Computed values

With PET-OMAD-S (machine-learned potential), we obtain for GeSi7C8 (space group R3m, No. 160) an elastic constant C44 of 146.5 GPa, a Poisson's ratio (Hill average) of 0.180, a Vickers hardness (empirical estimate) of 25.57 GPa, a longitudinal speed of sound in a polycrystal of 10.99 km/s, a transverse speed of sound in a polycrystal of 6.861 km/s and an elastic Debye temperature of 1026 K.

With PET-MAD-S 1.6 (machine-learned potential), we obtain for Rb2Na2PBr (space group P4mm, No. 99) an elastic constant C44 of 7.24 GPa, a Poisson's ratio (Hill average) of 0.268, a longitudinal speed of sound in a polycrystal of 3.241 km/s, a transverse speed of sound in a polycrystal of 1.826 km/s and an elastic Debye temperature of 188.8 K.